First-principles data

| formula | symmetry | case | theory | remark | result | measured |
|---|---|---|---|---|---|---|
| AlGa2BN4 | Cm, no. 8 | P = 6 GPa | vdW-DF-cx | - | CBM effective mass 0.29 m₀ | - |
| GaSbSe3 | - | sheet | HSE06 | - | calculated Eg 0.0 eV | - |
| In7Cu3Ni4 | P3m1, no. 156 | P = 20 GPa | PBEsol | doubtful | mass density 9.763 g/cc; mean distance to the closest neighbouring atom 2.536 angstrom; minimum first-shell distance around In 2.531 angstrom; longest In–neighbour distance in the first coordination sphere 3.191 angstrom; change in cell volume -21.36 % | - |
| TaYLa2O7 | Cmmm, no. 65 | - | PBE | - | lattice parameter a 7.576 angstrom; unit-cell edge length b 11.07 angstrom; c 3.928 angstrom; mass density 6.653 g/cc; mean distance to the closest neighbouring atom 2.163 angstrom | - |
| Al2Mg3N4 | C2/c, no. 15 | - | PBE | doubtful | directionally averaged hole effective mass (harmonic mean) 0.740 m₀ | - |
| zirconium(III) nitride | Fm-3m, no. 225 | fixed TiN cell | r2SCAN | - | elastic constant C44 130.1 GPa; ν (Hill average) 0.327; polycrystalline longitudinal sound velocity 10.38 km s⁻¹; transverse wave speed cT in a polycrystalline solid 5.261 km s⁻¹; Debye temperature ΘD from the average sound velocity 828.4 K | unstrained ZrN (B1, Fm-3m): Debye temperature = 515 K (calorimetric, computed per mole of metal atoms, not per mole of all atoms, low-temperature specific heat) |
| Mn2Cd2O7 | Fd-3m, no. 227 | - | HSE03 | - | largest on-site spin moment 2.942 μB | - |
| Ga5AlN6 | P3m1 | - | HSE06@PBE | - | calculated direct band gap 3.458 eV | - |
| scacchite (manganous chloride) | - | fixed CdCl2 cell | rev-vdW-DF2 | - | mean distance to the closest neighbouring atom 2.585 angstrom; ⟨d⟩ from the Mn site to its 6 NNs 2.585 angstrom | - |
| Sc6GaC2Bi | P4/mmm, no. 123 | +2% uniaxial strain parallel to [001] | PET-MAD-S 1.6 (machine-learned potential) | - | atomic volume 19 A^3/atom | - |
| Sr2ZrTiO6 | Fm-3m | +1% uniaxial strain along [111] | PET-OMat-S (machine-learned potential) | - | atomic volume 13 A^3/atom | - |
| orthorhombic zinc germanium dinitride | Pna21, no. 33 | - | HSE06@PBE | - | calculated direct band gap 3.260 eV | band gap = 3.2 eV |
| CuAu-ordered AlGaN2 | P-4m2, no. 115 | - | GW (G0W0@PBE) | - | calculated direct band gap 4.061 eV | - |
| Ni3Zr3Sb4 | I-43d, no. 220 | P = 5 GPa | PBEsol | without LO-TO splitting | top zone-centre optical mode 297 cm-1 | - |
| HgCdTe2 | R-3m, no. 166 | - | PBEsol | - | ΔEf -0.1 eV per atom | - |
| Cd5Se4Te | I-4m2, no. 119 | - | PBEsol | - | CBM effective mass 0.04 m₀ | - |
| potassium hexabromoselenate(IV) | Fm-3m, no. 225 | +0.5% uniaxial strain parallel to [110] | LDA | doubtful | directionally averaged hole effective mass (harmonic mean) 0.880 m₀ | - |
| germanium(II) iodide | - | sheet | PBE0@PBE | - | calculated direct band gap 3.980 eV | - |
| Ag2WZrS4 | P3m1, no. 156 | P = 1.5 GPa | PBE+D3(BJ) | - | change in cell volume -1.722 % | - |
| Al2YLuO6 | I-42m, no. 121 | - | PBEsol | without LO-TO splitting | top zone-centre optical mode 802 cm-1 | - |
| Zn2Mn3C | P4132, no. 213 | - | PBE | - | ΔEf 0.0 eV per atom | - |
| Sc4N3F3 | C2, no. 5 | - | PBEsol | - | directionally averaged hole effective mass (harmonic mean) 2.493 m₀ | - |
| PdCo4Fe5 | P4/mmm, no. 123 | - | PBE | - | atomic volume 12 A^3/atom | - |
| ZrHfSr2O6 | Pmna, no. 53 | - | PBE | - | calculated Eg 3.7 eV | - |